DFT results

| formula | space group | system | theory | remark | result |
|---|---|---|---|---|---|
| cubic Cu9Al3Sn | P-43m | - | DFT (r2SCAN) | - | middle principal plasma frequency normalised by the highest 1; α_sol (flat surface) 30 %; T_vis (daylight, 10 nm thick film) 21 %; plasmonic quality factor −ε_1/ε_2 at 633 nm 0.37; R at 633 nm 61 %; reflectance contrast between polarisations at 633 nm 0 points |
| Sc8Sb2TeSeI8 | P2/m | - | DFT (r2SCAN) | - | middle principal plasma frequency normalised by the highest 0.87; α_sol (flat surface) 70 %; T_vis (daylight, 200 nm thick film) 4 %; plasmonic quality factor −ε_1/ε_2 at 555 nm 0.00; R at 555 nm 13 %; reflectance contrast between polarisations at 555 nm 10 points |
| cubic CaAg4Au | F-43m | - | DFT (r2SCAN) | - | middle principal plasma frequency normalised by the highest 1; α_sol (flat surface) 29 %; T_vis (daylight, 10 nm thick film) 40 %; plasmonic quality factor −ε_1/ε_2 at 633 nm 1.30; R at 633 nm 74 %; reflectance contrast between polarisations at 633 nm 0 points |
| trigonal Sb5Te4 | P-3m1 | - | r2SCAN+D4 | - | middle principal plasma frequency normalised by the highest 1; α_sol (flat surface) 19 %; mean interband contribution to Im ε between 800 and 2500 nm 95.2 |
| hexagonal Zr8S | P63/mcm | - | DFT (r2SCAN) | - | middle principal plasma frequency normalised by the highest 0.93; α_sol (flat surface) 38 %; T_vis (daylight, 10 nm thick film) 19 %; plasmonic quality factor −ε_1/ε_2 at 633 nm 0.16; R at 633 nm 61 %; reflectance contrast between polarisations at 633 nm 4 points |
| B2 ScCu | Pm-3m | - | r2SCAN+rVV10 | - | middle principal plasma frequency normalised by the highest 1; α_sol (flat surface) 39 %; T_vis (daylight, 10 nm thick film) 54 % |
| rhombohedral Ca3Y2Te2SeS2 | R3m | wavelength: 633, thickness: 10 | DFT (r2SCAN) | only rough, in a semimetal | middle principal plasma frequency normalised by the highest 1 |
| orthorhombic YGe3 | Cmcm | - | DFT (r2SCAN) | - | middle principal plasma frequency normalised by the highest 0.96; α_sol (flat surface) 35 %; T_vis (daylight, 10 nm thick film) 26 %; plasmonic quality factor −ε_1/ε_2 at 633 nm 0.46; R at 633 nm 67 %; reflectance contrast between polarisations at 633 nm 23 points |